Simulation summary

Within RPBE on r²SCAN geometries, dissolved Ni in hexagonal NbSi₂ (P6₂22) (rich limits set by the pure elements or spontaneous vacancies, ignoring other compounds) (remark: the same calculation in r2SCAN missed its lab check; this route is in doubt) is found to have an equilibrium activation energy Q for diffusion via Nb vacancies in the Nb-rich limit, measured from its lowest-energy site of 9.98 eV and an activation energy for Nb-vacancy-mediated diffusion at equilibrium under Si-rich conditions, referenced to the most stable site of 6.19 eV.